DFT results

C20H28CuN10O8 in P-1 | r²SCAN+rVV10 | elastic tensor component C44 9.5 GPa | elastic tensor component C55 4.3 GPa | elastic tensor component C66 7.7 GPa | elastic tensor component C14 2.0 GPa | elastic tensor component C15 0.6 GPa | elastic tensor component C16 -0.5 GPa
Hf2Rh3Sn2 in R3m | r2SCAN | elastic tensor component C11 257 GPa | elastic tensor component C12 140 GPa | elastic tensor component C13 118 GPa | elastic tensor component C33 262 GPa | elastic tensor component C44 60.2 GPa | elastic tensor component C14 -16.6 GPa
LaTa2Ru3 in P4/mmm | r2SCAN | elastic tensor component C11 337 GPa | elastic tensor component C12 103 GPa | elastic tensor component C13 94.5 GPa | elastic tensor component C33 311 GPa | elastic tensor component C44 46.6 GPa | elastic tensor component C66 80.7 GPa
Ca13Al14 in C2/m | r2SCAN | elastic tensor component C11 78.9 GPa | elastic tensor component C12 30.2 GPa | elastic tensor component C13 20.7 GPa | elastic tensor component C22 69.3 GPa | elastic tensor component C23 26.3 GPa | elastic tensor component C33 84.0 GPa
Ba6Te3Se2S in C2/m | r²SCAN+rVV10 | elastic tensor component C46 -5.6 GPa
RhSi in Pnma | r2SCAN | elastic tensor component C44 123 GPa | elastic tensor component C55 122 GPa | elastic tensor component C66 97.0 GPa
Nb3Mo4 in R-3 | r2SCAN | elastic tensor component C11 343 GPa | elastic tensor component C12 163 GPa | elastic tensor component C13 187 GPa | elastic tensor component C33 322 GPa | elastic tensor component C44 111 GPa | elastic tensor component C14 17.4 GPa
Ba2P2S6 in P21/c | r²SCAN+rVV10 | elastic tensor component C46 -5.3 GPa
GdAl3(BO3)4 in C2 | r2SCAN | elastic tensor component C44 70.0 GPa | elastic tensor component C55 117 GPa | elastic tensor component C66 114 GPa | elastic tensor component C15 28.0 GPa | elastic tensor component C25 51.4 GPa | elastic tensor component C35 40.1 GPa
Ti3Cu2Zn in P4/mmm | r2SCAN | elastic tensor component C11 165 GPa | elastic tensor component C12 117 GPa | elastic tensor component C13 113 GPa | elastic tensor component C33 156 GPa | elastic tensor component C44 90.4 GPa | elastic tensor component C66 74.3 GPa
CaAu2(SO4)4 in C2/m | r2SCAN | elastic tensor component C11 53.8 GPa | elastic tensor component C12 8.3 GPa | elastic tensor component C13 1.8 GPa | elastic tensor component C22 124 GPa | elastic tensor component C23 27.2 GPa | elastic tensor component C33 58.9 GPa
Mg4NF5 in C2/m | r2SCAN | elastic tensor component C44 9.6 GPa | elastic tensor component C55 26.8 GPa | elastic tensor component C66 63.5 GPa | elastic tensor component C15 -3.9 GPa | elastic tensor component C25 2.7 GPa | elastic tensor component C35 -22.3 GPa